First-principles data

| compound | symmetry | system | method | remark | result |
|---|---|---|---|---|---|
| tetragonal Nb2Ni(101) surface | I4/mcm | 11.4 Å thick layer | r²SCAN+rVV10 | - | WF 4.24 eV |
| triclinic In5AlN5As | P1 | point defect V_In× (site 3 of 5), 24-atom supercell | mBEEF | doubtful: a missing or small moment may come from starting with too little spin, or none | DOS within ~0.4 eV of EF 0.321 states/eV per atom |
| rhombohedral Na3CrH6 | R-3 | - | PBEsol+SOC | - | largest local magnetic moment (spin contribution) 2.835 Bohr magnetons; largest orbital moment magnitude on any atom 0.015 Bohr magnetons |
| tetragonal Hf2Pt3Pd(110) surface | P4mm | 9.7 Å thick layer | r2SCAN | - | mean nearest-neighbour (NN) spacing 2.707 angstrom; film thickness measured between the outermost atomic centers 7.172 angstrom; smallest interatomic separation 2.663 angstrom |
| Ba6Sr2Pd | Fm-3m | (111) surface, 21.6 Å film | optB88-vdW | - | WF 2.45 eV |
| tetragonal Lu2MoO6 | I-42m | point defect Zr_Lu, 1 out of 8 | LDA | - | calculated widest DOS gap near the Fermi level EF 3.199 eV; calculated ε(lowest unoccupied) − ε(highest occupied) 0.000 eV |
| monoclinic BaMg5Ni2 | C2/m | - | r2SCAN | - | mean atomic volume 22.5 Å³/atom |
| hexagonal Sc4InSnC2(11-20) surface | P-6m2 | 5.0 Å thick layer | HSE06 | doubtful: it includes the strain energy of another functional's geometry | surface energy γ 1.61 J/m^2 |
| CaCu2As2 | P-3m1 | Ge substituting for As, 1 in 18 | r2SCAN | - | a-axis length 4.048 angstrom; lattice parameter c 6.748 angstrom; avg. dopant–NN distance (4 neighbors) 2.414 angstrom; volumetric strain based on volume per atom 0.205 % |
| monoclinic IrInO4 | P21/c | - | r²SCAN+SOC | - | DOS within ~0.4 eV of EF 0.441 states/eV per atom |
| VPdAu | I4mm | - | PBEsol | - | a-axis length 2.751 angstrom; lattice parameter c 11.68 angstrom; volumetric mass density 13.31 g/cc; mean nearest-neighbour (NN) spacing 2.663 angstrom; smallest interatomic separation 2.624 angstrom |
| rhombohedral HfSn2Se6 | R-3 | sheet, 2L | r2SCAN | - | ionization energy 6.42 eV |